Crystal & Symmetry & Theory & Remark & net spin moment [μB per atom] \\
\hline
Ba24Cr7WO48 & Cm & DFT (r2SCAN) & - & 0.0 \\
Y2SiCl2 & R-3m & HSE06+D3 & - & 0.0 \\
Zr3Te & I-4 & DFT (r2SCAN) & - & 0.0 \\
Cu$_4$InMn & P6$_3$mc & DFT (r2SCAN) & - & 0.7 \\
Ca$_4$MgO$_5$ & I4 & DFT (r2SCAN) & - & 0.0 \\
MgIn2Te4 & R-3m & rev-vdW-DF2 & - & 0.0 \\
TaReO6 & P21/m & r2SCAN+rVV10 & - & 0.0 \\
SrZnAs2O7 & P21/c & hybrid DFT (HSE06) & - & 0.0 \\
rutile rhodium dioxide & - & DFT (PBEsol) & - & 0.0 \\
Al$_2$C$_2$NbTi$_3$ & P3m1 & DFT (r2SCAN) & - & 0.0 \\
CaP$_4$Ru$_6$ & P$\bar{6}$m2 & DFT (r2SCAN) & - & 0.0 \\
Bi4Ge3O12 & I-43d & r2SCAN+rVV10 & - & 0.0 \\
Nb$_4$Sn$_3$ & I4/mmm & DFT (r2SCAN) & - & 0.0 \\
Ca23PtHf4O32 & Cmmm & DFT (r2SCAN) & - & 0.0 \\
germanium selenide & Cmcm & r2SCAN+D4 & - & 0.0 \\
AlO$_6$Y$_3$ & Cmc2$_1$ & hybrid DFT (HSE06) & - & 0.0 \\
Pd$_8$Sn & I4/mmm & DFT (r2SCAN) & - & 0.0 \\
As$_3$SiTi$_2$ & P$\bar{4}$m2 & DFT (r2SCAN) & - & 0.0 \\
hexagonal ZnIn2S4 & P-3m1 & r2SCAN+rVV10 & - & 0.0 \\
KSe$_2$Y & R$\bar{3}$m & r2SCAN+rVV10 & - & 0.0 \\
LiBaCa2 & P4mm & DFT (r2SCAN) & the magnetic order is undecided & 0.1 \\
STeV & R3m & r2SCAN+rVV10 & the magnetic order is undecided & 0.3 \\
S$_2$SeZr$_2$ & Fddd & DFT (r2SCAN) & - & 0.0 \\
Ag7Sn3 & C2/m & r2SCAN+rVV10 & - & 0.0 \\